First-principles data

compound  system  theory  remark  result
2H-MoS2 (P63/mmc) with Ta on 12.5% of the Mo sites (2.3×10²¹ cm⁻³)  bulk layered crystal, periodic array of neutral dopants, at the undoped r2SCAN+rVV10 lattice, no spin-orbit coupling  HSE06 on r2SCAN+rVV10 geometries  not checked against measurements  free holes per dopant 1; calculated undoped band-gap energy E_g0 1.489 eV
Si2N2O in the amorphous state  one Ne atom, at one cell's bottleneck, in a ring of 5 Si, 4 N and 1 O atoms, centred 1.85 Å from the nearest atom of the undisturbed glass, closest contact Ne to O 2.19 Å  rev-vdW-DF2 on r2SCAN+rVV10 geometries  not checked against measurements; a learned potential made the glass  E_a for permeation (highest transition state on the easiest route through the glass vs. the free gas) 2.43 eV; diffusion barrier (highest point on the lowest-barrier path through the glass, relative to the lowest-energy site) 2.48 eV